Calculated properties

According to r2SCAN, an O atom (bonded to 3 In and 1 Zn at 1.92 to 2.28 Å) in amorphous indium gallium zinc oxide with an atomic ratio of In:Ga:Zn = 2:1:1 (no defects, quench #1) (remark: such values missed their lab check; a learned potential made the glass) has a quadrupole coupling C_Q of ¹⁷O of 1.78 MHz and a field-gradient asymmetry η of 0.56.
At the HSE06 on r2SCAN geometries level, an O atom (bonded to 2 Ga and 2 Zn at 1.86 to 2.24 Å) in a-InGaZnO4 (low density, 5.53 g/cc) (no defects, quench #6) (remark: such values missed their lab check; a learned potential made the glass) shows a quadrupole coupling C_Q of ¹⁷O of -2.19 MHz.
According to r2SCAN, an O atom (bonded to 3 Ga; 2.55 Å from the defect) at an O vacancy (charge 0; the missing O was bonded to 3 Ga; nearest metals Ga at 1.1 Å, Ga at 1.7 Å, Ga at 2.6 Å, Ga at 3.1 Å and Ga at 3.5 Å) in amorphous Ga2O3 (remark: such values missed their lab check; a learned potential made the glass) has a quadrupole coupling C_Q of ¹⁷O of 5.46 MHz and a field-gradient asymmetry η of 0.22.
At the HSE06 on r2SCAN geometries level, an O atom (bonded to 4 Zn; 3.73 Å from the defect) at an O vacancy (charge 0; the missing O was bonded to 1 In and 3 Zn; nearest metals In at 1.3 Å, Zn at 1.7 Å, Zn at 2.4 Å, Zn at 2.6 Å and Zn at 3.5 Å) in amorphous InZnO_x (In/Zn = 1/2) (remark: such values missed their lab check; a learned potential made the glass) shows a quadrupole coupling C_Q of ¹⁷O of 3.21 MHz.
According to LAK on r2SCAN geometries, an O atom (bonded to 3 Ga and 1 Zn; 3.16 Å from the defect) at an O vacancy (charge +2; the missing O was bonded to 3 Ga; nearest metals Ga at 1.9 Å, Ga at 1.9 Å, Ga at 2.4 Å, Zn at 2.7 Å and Zn at 3.1 Å) in amorphous indium gallium zinc oxide with an atomic ratio of In:Ga:Zn = 1:3:2 (remark: such values missed their lab check; a learned potential made the glass) has a quadrupole coupling C_Q of ¹⁷O of 1.24 MHz.
According to LAK on r2SCAN geometries, an O atom (bonded to 1 In, 1 Ga and 1 Zn; 3.31 Å from the defect) at an O vacancy (charge 0; the missing O was bonded to 1 Ga and 3 Zn; nearest metals Ga at 1.6 Å, Zn at 1.6 Å, Zn at 1.9 Å, Zn at 2.5 Å and Zn at 3.3 Å) in amorphous In-Ga-Zn oxide (In:Ga:Zn = 1:3:6) (remark: such values missed their lab check; a learned potential made the glass) has a quadrupole coupling C_Q of ¹⁷O of 4.93 MHz.
At the r2SCAN with semicore states level, an O atom (bonded to 3 In and 1 Zn at 2.10 to 2.35 Å) in amorphous indium gallium zinc oxide with an atomic ratio of In:Ga:Zn = 3:1:2 (no defects, quench #2) (remark: such values missed their lab check; a learned potential made the glass; the sign means little, as η is near 1) shows a quadrupole coupling C_Q of ¹⁷O of -1.34 MHz.
According to LAK on r2SCAN geometries, an O atom (bonded to 3 In and 1 Ga; 3.04 Å from the defect) at interstitial H (charge +1; as a hydroxyl; nearest metals In at 2.6 Å, In at 2.6 Å, In at 2.8 Å, In at 2.9 Å and In at 3.1 Å) in amorphous In-Ga-Zn oxide (In:Ga:Zn = 3:1:1) (remark: such values missed their lab check; a learned potential made the glass) has a quadrupole coupling C_Q of ¹⁷O of 2.58 MHz.
At the HSE06 on r2SCAN geometries level, an O atom (bonded to 1 In and 2 Ga; to 2 In and 2 Ga without the defect; 2.83 Å from the defect) at an O vacancy (charge 0; the missing O was bonded to 2 In and 1 Ga; nearest metals Ga at 1.5 Å, In at 1.7 Å, In at 2.7 Å, Ga at 3.1 Å and Ga at 3.2 Å) in amorphous InGaO_x (In/Ga = 1/1) (remark: such values missed their lab check; a learned potential made the glass) shows a quadrupole coupling C_Q of ¹⁷O of 4.66 MHz.
According to HSE06 on r2SCAN geometries, an O atom (bonded to 1 In, 1 Ga and 2 Zn; 3.06 Å from the defect) at an O vacancy (charge 0; the missing O was bonded to 2 In and 2 Zn; nearest metals Zn at 1.7 Å, In at 2.2 Å, In at 2.6 Å, Zn at 3.0 Å and Ga at 3.1 Å) in amorphous In-Ga-Zn oxide (In:Ga:Zn = 1:1:2) (remark: such values missed their lab check; a learned potential made the glass) has a quadrupole coupling C_Q of ¹⁷O of 3.95 MHz.
According to HSE06 on r2SCAN geometries, an O atom (bonded to 2 In and 1 Ga at 1.88 to 2.28 Å) in amorphous In-Ga oxide (In:Ga = 3:1) (defect-free, quenched sample 3) (remark: such values missed their lab check; a learned potential made the glass) has a quadrupole coupling C_Q of ¹⁷O of 3.97 MHz.
At the HSE06 on r2SCAN geometries level, an O atom (bonded to 1 In, 1 Ga and 1 Zn; 3.15 Å from the defect) at interstitial H (charge -1; as a hydroxyl; nearest metals Ga at 2.4 Å, Zn at 2.5 Å, Zn at 2.6 Å, Ga at 2.8 Å and Ga at 3.0 Å) in amorphous indium gallium zinc oxide with an atomic ratio of In:Ga:Zn = 1:1:4 (remark: such values missed their lab check; a learned potential made the glass; it may ionize in a larger cell; metals trap two of the electrons, and in HSE06 such forms are almost never as stable as charge +1) shows a quadrupole coupling C_Q of ¹⁷O of 5.49 MHz.
At the r2SCAN level, an O atom (bonded to 1 In and 3 Zn; 3.14 Å from the defect) at an O vacancy holding two H (charge +2; as one H on metal and a hydroxyl; the missing O was bonded to 4 In; nearest metals In at 1.9 Å, In at 2.2 Å, In at 2.3 Å, In at 2.3 Å and Zn at 3.5 Å) in amorphous In-Zn oxide (In:Zn = 1:1) (remark: such values missed their lab check; a learned potential made the glass) shows a quadrupole coupling C_Q of ¹⁷O of -1.53 MHz and a field-gradient asymmetry η of 0.59.
At the r2SCAN level, an O atom (bonded to 2 In, 1 Ga and 1 Zn; 3.25 Å from the defect) at an O vacancy holding one H (charge -1; as H on metal; the missing O was bonded to 1 In, 1 Ga and 2 Zn; nearest metals Zn at 1.6 Å, In at 2.0 Å, In at 2.2 Å, Zn at 2.3 Å and Ga at 3.0 Å) in amorphous indium gallium zinc oxide with an atomic ratio of In:Ga:Zn = 4:2:3 (remark: such values missed their lab check; a learned potential made the glass; it may ionize in a larger cell; metals trap two of the electrons, and in HSE06 such forms are almost never as stable as charge +1) shows a quadrupole coupling C_Q of ¹⁷O of -2.81 MHz and a field-gradient asymmetry η of 0.66.
According to r2SCAN, an O atom (bonded to 4 Zn; 2.57 Å from the defect) at an O vacancy holding one H (charge +1; as H on metal; the missing O was bonded to 4 Zn; nearest metals Zn at 1.8 Å, Zn at 1.8 Å, Zn at 2.4 Å, Zn at 2.9 Å and Zn at 3.1 Å) in amorphous InZnO_x (In/Zn = 1/5) (remark: such values missed their lab check; a learned potential made the glass) has a quadrupole coupling C_Q of ¹⁷O of 2.65 MHz and a field-gradient asymmetry η of 0.64.
At the LAK on r2SCAN geometries level, an O atom (bonded to 4 In; 3.55 Å from the defect) at interstitial H (charge +1; as a hydroxyl; nearest metals In at 2.6 Å, In at 2.6 Å, In at 2.9 Å, In at 3.2 Å and Ga at 3.4 Å) in amorphous InGaO_x (In/Ga = 2/1) (remark: such values missed their lab check; a learned potential made the glass) shows a quadrupole coupling C_Q of ¹⁷O of -1.89 MHz.
At the r2SCAN level, an O atom (bonded to 2 In and 2 Ga at 1.92 to 2.28 Å) in amorphous indium gallium zinc oxide with an atomic ratio of In:Ga:Zn = 2:2:1 (no defects, quench #4) (remark: such values missed their lab check; a learned potential made the glass; the sign means little, as η is near 1) shows a quadrupole coupling C_Q of ¹⁷O of 2.43 MHz and a field-gradient asymmetry η of 0.97.
According to r2SCAN, an O atom (bonded to 1 In and 3 Zn at 1.92 to 2.16 Å) in amorphous InZnO_x (In/Zn = 1/3) (no defects, quench #2) (remark: such values missed their lab check; a learned potential made the glass) has a quadrupole coupling C_Q of ¹⁷O of -1.00 MHz and a field-gradient asymmetry η of 0.81.
According to LAK on r2SCAN geometries, an O atom (neighbours Ga at 1.86 Å (which has 5 O), Ga at 1.89 Å (5 O), Zn at 1.98 Å (5 O); 3.01 Å from the defect) at interstitial H (charge -1; as H on metal; nearest metals Ga at 1.6 Å, Ga at 2.4 Å, Ga at 2.9 Å, Ga at 3.0 Å and Zn at 3.1 Å) in amorphous GaZnO_x (Ga/Zn = 5/1) (remark: such values missed their lab check; a learned potential made the glass; usually not the lowest form at this charge) has a quadrupole coupling C_Q of ¹⁷O of -2.70 MHz and a field-gradient asymmetry η of 0.62.
At the LAK on r2SCAN geometries level, an O atom (bonded to 2 In and 1 Zn; 3.53 Å from the defect) at an O vacancy (charge 0; the missing O was bonded to 2 In and 2 Zn; nearest metals In at 1.6 Å, Zn at 1.8 Å, Zn at 2.1 Å, In at 2.3 Å and Ga at 3.7 Å) in amorphous indium gallium zinc oxide with an atomic ratio of In:Ga:Zn = 5:1:6 (remark: such values missed their lab check; a learned potential made the glass) shows a quadrupole coupling C_Q of ¹⁷O of 4.37 MHz.
According to LAK on r2SCAN geometries, an O atom (bonded to 4 In; 3.17 Å from the defect) at an O vacancy holding one H (charge +1; as H on metal; the missing O was bonded to 3 In; nearest metals In at 2.0 Å, In at 2.2 Å, In at 2.5 Å, In at 3.2 Å and In at 3.7 Å) in amorphous In2O3 (remark: such values missed their lab check; a learned potential made the glass) has a quadrupole coupling C_Q of ¹⁷O of -3.24 MHz.